{"formula": "α-cristobalite SiO2(101) slab with single (Q3) silanols at a coverage of 4.9 nm⁻²", "case": "Si atom (in C2H7O2Si; bonded to O and 2 C, and to O of the surface) of the adsorbed product of the step O-SiMe2(NMe2)* + H2O2 → O-SiMe2(OOH)* + HNMe2 (earlier: SiMe2(NMe2)2 binds at O-H and loses NMe2 as HNMe2), coverage 0.61 per nm²", "xc": "PBEsol ΔSCF on r2SCAN+rVV10 geometries", "remark": "its lab check passed, but had no case like this; the product may have lower forms", "core-level Si 2p3/2 binding energy (from the vacuum level of the adsorbate-free surface, calibrated to one measured line) [eV]": 107.16, "core-level Si 2p3/2 binding-energy shift (relative to the substrate's own line) [eV]": -1.24}
{"formula": "F-terminated Si(100)-(2×1) (one F per dimer atom)", "case": "surface Si atom (bonded to F and 2 Si, and to O of the adsorbate; 1.4 Å below the adsorbate-free surface's top heavy atom) beside reacted acetic acid (inserted into a surface Si-Si bond), coverage 0.85 per nm²", "xc": "r2SCAN ΔSCF on r2SCAN+rVV10 geometries", "remark": "other products may be lower", "core-level Si 2p3/2 binding energy (from the vacuum level of the adsorbate-free surface, calibrated to one measured line) [eV]": 107.39, "core-level Si 2p3/2 binding-energy shift (relative to the substrate's own line) [eV]": 1.85, "initial-state part of the Si 2p3/2 shift (relative to the substrate's own line) [eV]": 1.02, "final-state (screening) part of the Si 2p3/2 shift (relative to the substrate's own line) [eV]": 0.83}